TaNb2Pd (space group P4mm, #99)
functional: r²SCAN
reflectance at 450 nm: 60 %
reflectance at 550 nm: 64 %
reflectance at 633 nm: 66 %
reflectance at 650 nm: 66 %

AlTi4N2S (space group P-6m2, #187)
functional: r²SCAN
reflectance at 450 nm: 51 %
reflectance at 550 nm: 55 %
reflectance at 633 nm: 53 %
reflectance at 650 nm: 53 %

Ti3MoPt (space group Cmcm, #63)
functional: r²SCAN
reflectance at 450 nm: 60 %
reflectance at 550 nm: 63 %
reflectance at 633 nm: 62 %
reflectance at 650 nm: 63 %

KSr2Nb3O9 (space group P-3m1, #164)
functional: r²SCAN
reflectance at 450 nm: 5 %
reflectance at 550 nm: 0.0 %
reflectance at 633 nm: 56 %
reflectance at 650 nm: 68 %

SrIn6Sn4 (space group P-6m2, #187)
functional: r²SCAN
reflectance at 450 nm: 75 %
reflectance at 550 nm: 73 %
reflectance at 633 nm: 74 %
reflectance at 650 nm: 74 %

YAu8In2 (space group C2/m, #12)
functional: r²SCAN
reflectance at 450 nm: 65 %
reflectance at 550 nm: 73 %
reflectance at 633 nm: 76 %
reflectance at 650 nm: 76 %

YScMg2Au4 (space group R-3m, #166)
functional: r²SCAN
reflectance at 450 nm: 45 %
reflectance at 550 nm: 48 %
reflectance at 633 nm: 68 %
reflectance at 650 nm: 71 %

Ag3Zn8 (space group C2/m, #12)
functional: r²SCAN
reflectance at 450 nm: 76 %
reflectance at 550 nm: 77 %
reflectance at 633 nm: 78 %
reflectance at 650 nm: 78 %

Sc4Pt3Cu (space group R-3m)
functional: r²SCAN
reflectance at 450 nm: 21 %
reflectance at 550 nm: 44 %
reflectance at 633 nm: 59 %
reflectance at 650 nm: 62 %

SrLa4Te5 (space group C2/m, #12)
functional: r2SCAN+rVV10
reflectance at 450 nm: 16 %
reflectance at 550 nm: 14 %
reflectance at 633 nm: 22 %
reflectance at 650 nm: 23 %

Sr4Pt2Cu (space group R-3m)
functional: r²SCAN
reflectance at 450 nm: 45 %
reflectance at 550 nm: 49 %
reflectance at 633 nm: 40 %
reflectance at 650 nm: 39 %

Rh3PdSn2 (space group Cmmm, #65)
functional: r²SCAN
reflectance at 450 nm: 55 %
reflectance at 550 nm: 55 %
reflectance at 633 nm: 58 %
reflectance at 650 nm: 58 %